With HSE06 on r2SCAN geometries, we obtain for a Zn atom (with a share of the trapped electrons; neighbours O at 1.95 Å; H at 1.67 Å; nearest metal In at 2.56 Å; 1.22 Å from the defect) at an O vacancy holding one H (charge -1; as H on metal; the missing O was bonded to 1 In and 2 Zn; nearest metals Zn at 1.2 Å, In at 1.9 Å, Zn at 2.1 Å, Ga at 3.1 Å and Zn at 3.7 Å) in low-density a-InGaZnO$_4$ model with ρ = 5.53 g·cm⁻³ (remark: such values missed their lab check; a learned potential made the glass; metals trap two of the electrons, and in HSE06 such forms are almost never as stable as charge +1; includes a lasting rearrangement of the glass) a quadrupole coupling C_Q of ⁶⁷Zn of 41.9 MHz and a field-gradient asymmetry η of 0.10.
Calculations on a Zn atom (bonded to 3 O; to 4 O without the defect; 1.63 Å from the defect) at an O vacancy (charge 0; the missing O was bonded to 2 In and 2 Zn; nearest metals Zn at 1.6 Å, Zn at 1.8 Å, In at 1.9 Å, In at 2.8 Å and Zn at 2.9 Å) in amorphous ternary oxide containing indium and zinc in a mole ratio of 1 to 3 with LAK on r2SCAN geometries (remark: such values missed their lab check; a learned potential made the glass) yield a quadrupole coupling C_Q of ⁶⁷Zn of -13.1 MHz.
Calculations on a Zn atom (bonded to 4 O; 2.74 Å from the defect) at an O vacancy (charge +2; the missing O was bonded to 1 Ga and 2 Zn; nearest metals Zn at 2.3 Å, Zn at 2.6 Å, Zn at 2.7 Å, Zn at 2.7 Å and Ga at 3.1 Å) in amorphous ternary oxide containing gallium and zinc in a mole ratio of 1 to 5 with LAK on r2SCAN geometries (remark: such values missed their lab check; a learned potential made the glass; includes a lasting rearrangement of the glass) yield a quadrupole coupling C_Q of ⁶⁷Zn of 16.2 MHz.